DFT results

Formula & Symmetry & System & Theory & Defect formation energy [eV] \\
\hline
Ti6In2N & P-3m1 & neutral In vacancy, 27-atom cell, from the pure elements & r2SCAN & 4.15 \\
cubic HfGe & Fm$\bar{3}$m, No. 225 & neutral germanium vacancy, Ge-rich limit, 32-atom supercell & r2SCAN & 2.74 \\